DFT results

SrHgO2 in P63/mmc
functional: r2SCAN+D3(BJ)-ATM
calculated direct gap Eg,dir: 2.873 eV

Cd1 Ge1 N2 in I-42d, no. 122
functional: TPSS
remark: doubtful: it includes the strain energy of another functional's geometry
ΔEf: 0.08 eV/atom

Cl2 Hg1 S2 Sb2 in C2/m, no. 12
functional: DFT (r2SCAN)
calculated direct gap Eg,dir: 1.503 eV

Al1 Cd1 Y1 in P63/mmc, no. 194
functional: hybrid DFT (HSE06)
lowest Γ-point phonon frequency excluding acoustic modes (imaginary reported as negative): -160.7 1/cm